Simulation summary

ZrO₂(1̄11) (monoclinic, clean surface), surface Zr atom (bonded to 7 O; 1.4 Å below the surface's top heavy atom; one of 3 alike) / r2SCAN on r2SCAN+rVV10 geometries / ground-state partial charge on Zr from Bader analysis: 2.63 e / final-state partial charge on Zr from Bader analysis, including the charge of the core hole: 2.68 e